Computed values

When the reaction O-SiMe2(NMe2)* + H2O → O-SiMe2(OH)* + HNMe2 (co-reactant's ligand exchange; following O-H* + SiMe2(NMe2)2 → O-SiMe2(NMe2)* + HNMe2; the grafted Si is bonded to one O of the surface) on hydroxylated (101) surface of α-cristobalite SiO$_2$, 4.9 OH nm⁻², all single silanols (surface supercell of 1.63 nm²) is calculated with rev-vdW-DF2//r²SCAN+rVV10 (remark: not checked against measurements), the pre-reaction adsorption energy, negative when bound is -0.69 eV, the reaction energy ΔE, separated reactants → separated products is -0.11 eV, the reaction energy for the lowest-energy site found, between separated reactants and separated products is -0.39 eV, the pre-desorption reaction energy, from separated reactants to adsorbed products is -0.34 eV and the desorption energy of the gas-phase product is 0.23 eV.